Simulation summary

Within DFT-r2SCAN, a Cr-for-Ta substitution in L12 TaCo3 (Pm-3m, #221) (substituted fraction x = 1/8) is found to have a lattice constant a of 3.582 Å, a mean distance between the dopant and its 12 nearest neighbours of 2.464 Å and a ΔV_atom/V_atom of -1.524 %.
Within DFT-HSE06, a Ca-for-Mg substitution in MgC2O4 (P21/c, #14) (substituted fraction x = 1/4) is found to have a lattice constant a of 5.553 Å, a unit-cell parameter b of 5.168 Å, a length of lattice vector c of 6.215 Å, a mean distance between the dopant and its 6 nearest neighbours of 2.336 Å and a ΔV_atom/V_atom of 5.705 %.
Within DFT-r2SCAN, a P-for-N substitution (site 2 of 3) in Hf4Zr2CN5 (C2/m, #12) (substituted fraction x = 1/15) is found to have a lattice constant a of 5.650 Å, a unit-cell parameter b of 9.797 Å, a length of lattice vector c of 5.645 Å, a mean distance between the dopant and its 6 nearest neighbours of 2.436 Å and a ΔV_atom/V_atom of 2.964 %.
Within DFT-PBEsol, a Bi-for-vanadium substitution in cubic HfV2O7 (Pa-3, #205) (substituted fraction x = 1/8) is found to have a lattice constant a of 8.907 Å, a mean distance between the dopant and its 4 nearest neighbours of 1.976 Å and a ΔV_atom/V_atom of 0.980 %.
Within DFT-r2SCAN, a Te-for-Ga substitution in rocksalt GaN (substituted fraction x = 1/16) is found to have a lattice constant a of 4.290 Å, a mean distance between the dopant and its 6 nearest neighbours of 2.228 Å and a ΔV_atom/V_atom of 5.292 %.
Hf3W2Ti3Si8 (Pm, #6) was studied in DFT-r2SCAN, where its lattice constant a equals 6.517 Å, its unit-cell parameter b equals 3.736 Å and its length of lattice vector c equals 10.07 Å.
Sc8Se3S4 (C2/m, #12) was studied in DFT-r2SCAN, where its lattice constant a equals 10.56 Å, its unit-cell parameter b equals 10.59 Å and its length of lattice vector c equals 7.464 Å.
Within DFT-r2SCAN, S substituting for P in AlP (P42/mnm) (1 in 32) is found to have a lattice constant a of 6.638 Å, a length of lattice vector c of 3.898 Å, a mean distance between the dopant and its 4 nearest neighbours of 2.431 Å and a ΔV_atom/V_atom of -0.134 %.
Bi substituting for As in CuAsTe3 (P21) (1 in 8) was studied in DFT-r2SCAN, where its lattice constant a equals 4.269 Å, its unit-cell parameter b equals 7.166 Å, its length of lattice vector c equals 9.751 Å, its mean distance between the dopant and its 6 nearest neighbours equals 3.161 Å and its ΔV_atom/V_atom equals 2.550 %.
Within DFT-r2SCAN, a Ga-for-Al substitution in AuAl (Cmcm, #63) (substituted fraction x = 1/12) is found to have a lattice constant a of 3.207 Å, a unit-cell parameter b of 10.36 Å, a length of lattice vector c of 4.078 Å, a mean distance between the dopant and its 13 nearest neighbours of 2.999 Å and a ΔV_atom/V_atom of 0.377 %.
Within DFT-PBEsol, CrCuAl2 (P4/mmm, #123) is found to have a lattice constant a of 3.923 Å and a length of lattice vector c of 3.329 Å.
MgCd2S3 (Immm, #71) was studied in DFT-r2SCAN, where its lattice constant a equals 3.802 Å, its unit-cell parameter b equals 5.381 Å and its length of lattice vector c equals 11.43 Å.